Simulation summary

When a V(Ge)-In(Ge) pair in diamond-cubic Ge (Fd-3m, No. 227) (at the measured lattice, charge -2, spin 1/2, about C2h symmetry, nucleus: Ge with 4 Ge at 2.44 to 2.45 Å, 4.13 Å from the atom with the most spin, mean of 4 alike, the higher in isotropic coupling's size of 2 such) is calculated with HSE06 (remark: probably depends on the cell's size; sensitive to the k-mesh), the net spin on the atom (in its Voronoi cell) is 0.015 electrons, the net s spin on the atom (in its PAW sphere) is 0.001 electrons and the net p spin on the atom (in its PAW sphere) is 0.009 electrons.
We ran r2SCAN with half a core hole on an O atom (neighbours Zn at 1.95 Å (which has 4 O), Zn at 1.95 Å (4 O), Zn at 1.99 Å (3 O), Zn at 2.06 Å (4 O); 2.98 Å from the defect) at an O vacancy (charge 0; the missing O was bonded to 1 Ga and 2 Zn; nearest metals Zn at 1.3 Å, Ga at 1.6 Å, Zn at 1.7 Å, Zn at 3.4 Å and Ga at 3.5 Å) in amorphous Ga-Zn oxide (Ga:Zn = 1:2) (remark: such values missed their lab check; a learned potential made the glass) and found that its shift of the onset of the O K-edge absorption (relative to the same atom without the defect) is -0.67 eV and its shift of the centroid of the O K-edge absorption (relative to the same atom without the defect) is 0.15 eV.
We ran HSE06 on a Sn(C)-N(C) pair in C (Fd-3m, No. 227) (charge 0, spin 1/2, about Cs symmetry, nucleus: N with 2 C at 1.41 Å and 1 Sn at 1.85 Å, part of the defect, 2.01 Å from the atom with the most spin) and found that its isotropic ¹⁴N hyperfine coupling a is 130 MHz, its axial ¹⁴N hyperfine coupling b (A∥ = a + 2b) is 10.2 MHz, its quadrupole coupling eQVzz/h of ¹⁴N is 3.99 MHz, its field-gradient asymmetry η is 0.85, its net spin on the atom (in its Voronoi cell) is 0.194 electrons and its net s spin on the atom (in its PAW sphere) is 0.041 electrons.
We ran PBEsol on r2SCAN geometries on interstitial Be in WSi2 (I4/mmm) (remark: not checked against measurements; may not be converged with the cell's size) and found that its solution energy (against bulk Be) is 2.50 eV.
When the band of the Hf-O stretch of OH bonded to Hf (one mode per cell) at the reacting site after the step Hf-O-H* + Hf(NMe2)4 → Hf-O-Hf(NMe2)3* + HNMe2 (earlier: HfCl4 binds at O-H and loses Cl as HCl, then H2O replaces the grafted group's Cl with OH, releasing HCl (three times)) on α-cristobalite SiO₂(101) with a single-silanol density of 4.9 nm⁻² (1.6 nm² supercell) is calculated with r2SCAN+rVV10 (remark: not checked against measurements; the product may have lower forms; less sure, as it couples to atoms that were held), the infrared intensity (per cell, field normal to the surface) is 0.5 km/mol.
When the recoil ejection of Al(NH3) from the surface of AlN(0001), with NH2 on three in four of the top Al atoms and NH3 on the rest (kick along the outward normal to the group Al(NH3) as a whole, which has 3 Al-N bonds to the surface and whose Al lies 2.54 Å below the highest atom, 1.00 nm² cell at 0 K) is calculated with PBEsol on r2SCAN geometries (remark: not checked against measurements), the frozen-atom removal energy (to take neutral Al(NH3) far away with every atom frozen) is 14.04 eV.
We ran r²SCAN on TiN (Fm-3m) (in shear on (111) along [11-2], other stresses relaxed) (remark: not checked against measurements; in r2SCAN an instability sets in before the peak) and found that its engineering shear strain at the peak stress is 45.5 %.
We ran r²SCAN on Cl migration by the vacancy mechanism in theta-Al2O3 (C2/m) (path: the lowest for long-range travel along one line, on O's site, paired with a vacancy of O, charge +1) (remark: a rival form or path lies close; a doubtful electronic state; not checked against measurements) and found that its migration barrier at a hydrostatic volume change of -1.5% is 4.436 eV, its migration barrier at a hydrostatic volume change of +1.5% is 4.361 eV, its migration barrier at -2% biaxial strain in the (001) plane is 4.424 eV, its migration barrier at +2% biaxial strain in the (001) plane is 4.393 eV, its migration barrier at -1% strain under uniaxial stress along [100] is 4.276 eV and its migration barrier at +1% strain under uniaxial stress along [100] is 4.534 eV.
When the band of the antisymmetric W-F stretch of F bonded to Ru and W (the lower in wavenumber of 2 such; one mode per cell) at the reacting site before the step WF5* → WF4* + F* (earlier: WF6 dissociates at its bond to F) on clean Ru(0001) (1.0 nm² supercell) is calculated with rev-vdW-DF2 (remark: such values missed their lab check in r2SCAN+rVV10), the harmonic wavenumber is 392 cm-1.
When a polar o-phase (Pca21) Hf₀.₅Zr₀.₅O₂ (100) film with 6 layers of metal ions and vacuum on both sides (clean slab, polar axis along c, alternating Hf/Zr layers, in-plane lattice constants optimized, areas and face polarity labels taken from the as-cut slab) is calculated with PBEsol on r2SCAN+rVV10 geometries (remark: not checked against measurements; the film left that phase as it relaxed, and what it became depends on the search), the excess energy per surface area (mean of both faces, relative to the crystal) is 0.978 J/m² and the energy relative to the bulk monoclinic (P21/c) phase is 314.6 meV per cation.
We ran r2SCAN ΔSCF on Ti on Ga's site next to interstitial O in β-Ga2O3 (C2/m) (charge +1, on the Ga site with 6 O at 1.94 to 2.07 Å and the O site with 3 Ga at 1.84 to 1.94 Å, atom: O with 1 O at 1.50 Å, 1 Ti at 2.00 Å and 1 Ga at 2.08 Å, part of the defect) (remark: such values missed their lab check) and found that its core-level O 1s binding-energy shift (relative to the mean over O's sites in the perfect crystal) is 2.06 eV, its initial-state part of the O 1s shift (relative to the mean over O's sites in the perfect crystal) is 2.52 eV and its final-state (screening) part of the O 1s shift (relative to the mean over O's sites in the perfect crystal) is -0.46 eV.
When a Ni dopant on a Dy site in cubic dysprosia (at the 8a Wyckoff position with 6 O nearest neighbours, average distance 2.28 Å) is calculated with HSE06, the distance from the Ni atom to its nearest neighbour, O (charge -2) is 1.99 Å and the displacement of the Ni atom from the lattice site (charge -2) is 0.98 Å.
When S on O's site next to a vacancy of O in wurtzite ZnO (P63mc) (in the lowest form on its migration path) is calculated with GGA-PBEsol (remark: a rival form or path lies close; not checked against measurements), the lowest principal value of the elastic dipole (positive if it expands the crystal) (charge +2, Fermi level at the valence band top) is 19.3 eV, the middle principal value of the elastic dipole (positive if it expands the crystal) (charge +2, Fermi level at the valence band top) is 24.2 eV and the highest principal value of the elastic dipole (positive if it expands the crystal) (charge +2, Fermi level at the valence band top) is 25.6 eV.
We ran rev-vdW-DF2 on Ir(acac)(CO)2 adsorbed on Ir(111) precovered with 5.6 NH per nm² (1.61 nm² cell, acac: acetylacetonate) (remark: this method missed its lab check on clean surfaces; the layer has a lower arrangement that the search missed; the search may have missed a lower arrangement of the layer) and found that its adsorption energy (negative if bound) is -2.39 eV.
When Y_Zn at the 180° (21-30) domain wall in wurtzite ZnO (IDB*-type boundary kinked every 2½ cells, advancing by displacement of its kinks, defect in the +1 charge state, 89 Å² of wall per defect) is calculated with LDA on r2SCAN+rVV10 geometries (remark: not checked against measurements; uncorrected for its images' field, which can attract the wall), the barrier for the wall to step through the defect (easier direction) is 0.242 eV, the barrier for the wall to step through the defect (harder direction) is 0.244 eV, the highest overall climb for the wall to pass the defect (easier direction) is 0.674 eV and the highest overall climb for the wall to pass the defect (harder direction) is 0.674 eV.
When Si on O's site in bixbyite In2O3 (Ia-3) (charge +4, Si relaxed off the site, like an interstitial beside a vacancy, no free-carrier scattering) is calculated with HSE06 (partly with r2SCAN force constants) + T-matrix and Boltzmann transport (remark: the same calculation in r2SCAN missed its lab check on dopants that give free carriers; the defect's scattering is probably a little low), the threshold defect concentration (lowering the lattice thermal conductivity at 300 K by 10%) is 5.8e+18 cm⁻³ and the threshold defect concentration (lowering the lattice thermal conductivity at 300 K by 50%) is 1e+20 cm⁻³.
We ran ωB97M-V/SMD//B3LYP-D4 with no outer waters on the aqueous conversion of [ReO3(C2HO4)(H2O)2] (distorted octahedral, singlet, ligand bound by 1 carboxyl O, protonated at carboxyl O) to [ReO3(C2HO4)(H2O)] (octahedral, singlet, ligand bound by 2 carboxyl O, protonated at carboxyl O) (balanced by liquid water; ligand, in any protonation state: oxalate) (remark: not checked against measurements) and found that its standard Gibbs energy change at 25 °C is -15.3 kJ/mol.
We ran LAK with a full core hole on r2SCAN geometries on an O atom (neighbours Zn at 1.94 Å (which has 3 O), Ga at 1.94 Å (4 O), Ga at 1.97 Å (4 O), Zn at 2.37 Å (4 O); 2.0 Å from the defect) at an O vacancy (charge +2; the missing O was bonded to 2 Ga and 1 Zn; nearest metals Ga at 1.6 Å, Ga at 2.0 Å, Zn at 2.4 Å, Ga at 3.3 Å and Zn at 3.3 Å) in amorphous phase of In-Ga-Zn-O with 1:3:6 cation stoichiometry (broadening width 1 eV, energies corrected to reproduce the experimental peak in ZnO) (remark: not checked against measurements; a learned potential made the glass; includes a lasting rearrangement of the glass) and found that its peak cross-section of the O K-edge absorption (1st of 3 peaks) is 1.16 Mb, its peak cross-section of the O K-edge absorption (2nd of 3 peaks) is 0.92 Mb and its peak cross-section of the O K-edge absorption (3rd of 3 peaks) is 0.30 Mb.
When a Fᵢ-Mg(Si) pair in 4H-SiC (4H polytype, charge +1, C1 but nearly Cs symmetry, local vibrational mode: the highest of 5, mostly of atoms other than the defect's F and Mg, in a phonon gap) is calculated with PBEsol at r2SCAN's lattice (remark: its lab check passed, but had no case like this; the ground state's spin is unsure), the harmonic wavenumber is 679 cm-1.
We ran GGA-PBEsol on the band of the rock of CH3 bonded to In (the highest in wavenumber of 3 such; one mode per cell) at the reacting site after the step InMe3 → InMe2* + Me* on clean Rh(111) (1.0 nm² supercell) (remark: not checked against measurements; the product may have lower forms) and found that its infrared intensity (per cell, field normal to the surface) is 31 km/mol.
We ran TASK on r2SCAN+rVV10 geometries on an orthorhombic (Pca2_1) Hf₀.₅Zr₀.₅O₂(001) ferroelectric capacitor with Ti-terminated TiN(111) electrodes at zero bias (8 cation planes thick, ordered alloy, rock-salt TiN strained to fit the film, abrupt single-domain model, polarization counted from cubic fluorite, with Al in place of the metal of the electrode's first plane at its top interface) (remark: not checked against measurements; electrons in the film probably pin an interface's barrier; such voltages were far off in lab checks, mostly with the wrong sign) and found that its built-in voltage (top electron barrier minus bottom, at zero displacement field) is -0.13 V.
We ran PBEsol on HSE06 geometries on a Cu(Sn) center in rutile SnO₂ (P4₂/mnm, No. 136) (charge 0, spin 3/2, about C2v symmetry, nucleus: Cu with 6 O at 1.92 to 2.08 Å, part of the defect and with the most spin) (remark: not checked against measurements; the ground state is unsure) and found that its quadrupole coupling eQVzz/h of ⁶³Cu is 6.05 MHz.
We ran PBEsol on rescaled r2SCAN geometries on a freestanding [111]-oriented nanowire, 1.32 nm in diameter, of CoSi (P2₁3, No. 198) (98 atoms/cell, cell formula Co₄₉Si₄₉, 300 K, I ∥ wire axis) (remark: not checked against measurements) and found that its ballistic conductance is 3.32 G₀, its ballistic conductance per cross-sectional area is 0.189 ×10¹⁵ S/m², its ratio to the bulk's ballistic conductance per area is 2.43, its ratio to the bulk's conductivity (at the same constant relaxation time) is 1.85 and its share of the ballistic conductance in the majority spin channel is 61 %.
When gaseous GaBr (name: gallium monobromide) is calculated with binary-encounter-Bethe (BEB) theory on G0W0 levels//ωB97X-D3(BJ) (remark: not checked against measurements), the electron energy at the peak of the ionization cross section is 59 eV.